Calculated properties

With r²SCAN, we obtain for ordered Ge0.8Sn0.2 (space group C2/m, monoclinic) a calculated band gap of 0.0 eV.
With r2SCAN+D3(BJ), we obtain for CSe2 (space group Cmce, orthorhombic) (under 6 GPa) a calculated band gap of 1.0 eV.